Relaxed structures from a DFT study of a free-standing 0.78 nm diameter [10-10] nanowire of Ti (P63/mmc); 14 atoms per repeat

They can include metastable forms, forms that only their symmetry keeps from distorting, and reference structures, such as a clean host or a free molecule. Many lattices were held, and may come from another functional.

A wire (14 Ti atoms), relaxed in PBEsol:
14
Lattice="5.0848 0 0 0 18.6 0 0 -9.3 16.1081" pbc="T F F"
Ti 1.574 4.744 5.524
Ti 4.116 3.466 5.815
Ti 4.117 6.001 5.913
Ti 1.573 2.505 6.705
Ti 1.574 6.89 6.873
Ti 4.118 2.117 7.957
Ti 0.303 4.651 8.055
Ti 2.845 4.65 8.054
Ti 4.116 7.183 8.153
Ti 1.574 2.41 9.234
Ti 1.574 6.796 9.403
Ti 4.116 3.299 10.195
Ti 4.116 5.832 10.293
Ti 1.572 4.556 10.583

A wire (14 Ti atoms), relaxed in r2SCAN:
14
Lattice="5.0848 0 0 0 18.6 0 0 -9.3 16.1081" pbc="T F F"
Ti 1.574 4.747 5.496
Ti 4.117 3.456 5.788
Ti 4.117 6.017 5.888
Ti 1.573 2.483 6.69
Ti 1.574 6.914 6.86
Ti 4.117 2.089 7.954
Ti 0.303 4.65 8.054
Ti 2.845 4.65 8.054
Ti 4.117 7.211 8.155
Ti 1.574 2.386 9.248
Ti 1.573 6.817 9.418
Ti 4.116 3.283 10.22
Ti 4.116 5.843 10.321
Ti 1.573 4.553 10.612

A wire (14 Ti atoms, net moment 1 μB), relaxed in r2SCAN:
14
Lattice="5.0848 0 0 0 18.6 0 0 -9.3 16.1081" pbc="T F F"
Ti 1.575 4.751 5.488
Ti 4.116 3.428 5.723
Ti 4.116 6.059 5.83
Ti 1.575 2.479 6.683
Ti 1.574 6.922 6.858
Ti 4.116 2.019 7.946
Ti 2.856 4.65 8.054
Ti 0.289 4.65 8.054
Ti 4.116 7.281 8.162
Ti 1.575 2.377 9.25
Ti 1.574 6.821 9.425
Ti 4.116 3.241 10.279
Ti 4.116 5.872 10.386
Ti 1.574 4.55 10.62
